First-principles data

With r2SCAN+DMFT at 600 K, paramagnetic, we obtain for vanadium sesquioxide (#15) (double counting: following, kelvin: 600) an energy gap from paramagnetic DMFT of 0.0 eV, a maximum persistent local magnetic moment along one axis in the paramagnetic state (DMFT) of 1.84 μ_B and a largest single-axis instantaneous local moment from dynamical mean-field theory of 2.11 μ_B. Experimentally, V2O3 (monoclinic, C2/c) has an optical gap of 0.66 eV (low-temperature insulating phase).

Calculations on AgGePd₃ (#14) with DFT-r2SCAN yield a volumetric mass density of 10.73 g/cm^3, an E_hull (compound itself excluded from the hull) of 23 meV atom⁻¹, an E_coh of 4.15 eV per atom and a DOS at the Fermi level of 0.31 per eV per atom.

Calculations on magnesium orthotellurate (#148) with diffusion Monte Carlo on cohesion (with LDA's fixed nodes) yield a diffusion Monte Carlo cohesive energy of 4.59 eV per atom.

With DFT-r2SCAN, we obtain for Al₃CrTi₄ (#123) a largest local moment of 3.22 μ_B, a magnetic polarization J of 0.00 T, a magnitude of the spin polarization at the Fermi level of 0.00 % and a min(E_non-FM) − EFM of -4 meV per magnetic atom.

Calculations on AlB₄MgMn₄ (#47) with DFT-r2SCAN yield a ΔEf of -0.31 eV per atom.

Calculations on ordered Mg₀.₄Cd₀.₆S (#44) with an optimally tuned hybrid (PBE-based, with a spin-orbit correction) yield a min. direct gap minus Eg (optimally tuned hybrid DFT) of 0.00 eV.

Calculations on F₂O₃Si₂ (#150) with DFT-r2SCAN yield an average volume per atom of 15.3 Å^3/atom.

Calculations on AgLaO₅Sb₂ (#2) with r2SCAN+rVV10 yield a ΔEf of -1.96 eV per atom.

With r2SCAN+rVV10, we obtain for Cd₄Hg₃I₂Te₆(112̄0) (#156) an ionization potential of 5.47 eV.

With r2SCAN+U, we obtain for Sr2ZnCoO4 (P21/c) a volumetric mass density of 5.49 g/cm^3 and an E_hull (compound itself excluded from the hull) of 1 meV atom⁻¹.

With DFT-r2SCAN, we obtain for MgN₂V (#166) (spin-paired calculation) a volumetric mass density of 4.71 g/cm^3, an E_coh of 5.14 eV per atom and a DOS at the Fermi level of 0.644 per eV per atom.

Calculations on P₃Sc₂Y₂Zr (#14) with DFT-r2SCAN yield an average volume per atom of 20.2 Å^3/atom.

With DFT-r2SCAN, we obtain for Cu3ZnO4 (P-1) a calculated band gap of 0.56 eV.

Calculations on Al₃CuO₆ (#146) with DFT-r2SCAN yield a ΔEf of -2.60 eV per atom.

With DFT-HSE06, we obtain for NiO₆Sc₃ (#148) a calculated smallest direct band-gap energy Eg,dir of 2.56 eV and a volumetric mass density of 4.29 g/cm^3.

Calculations on ordered K₀.₇₅Na₀.₂₅AgNO₃F(100) (#6) with DFT-r2SCAN yield a surface formation energy of 0.27 J m⁻².

With DFT-r2SCAN, we obtain for alpha-nickel(II) sulfide(101̄1) an ionization potential of 5.42 eV.

Calculations on BiFe₄O₉Sb (#26) with r2SCAN+U yield a min(E_non-FM) − EFM of -188 meV per magnetic atom.

Calculations on O₁₂Ra₃SrV₂W₂ (#148) with r2SCANh yield an average volume per atom of 14.0 Å^3/atom.

With DFT-r2SCAN, we obtain for Ca₂OSe (#59) a net magnetic moment μ of 0.00 μ_B/atom.

Calculations on MgCN2 (Pnma) with a fit to the RPA's screening (on r2SCAN's bands) yield a screening parameter of 1.41 Å⁻¹.

Calculations on AgHg₂Te₄Tl (#121) with r2SCAN+rVV10 yield a ΔEf of -0.14 eV per atom.

With DFT-r2SCAN, we obtain for CaMnO₂ (#38) a calculated smallest direct band-gap energy Eg,dir of 2.72 eV.

Calculations on Mn₃SiTiZr(213̄0) (#186) with DFT-r2SCAN yield a WF of 3.80 eV.